[HSE06+D3] vanadyl trifluoride in Cmc21, orthorhombic: computed band gap = 5.5 eV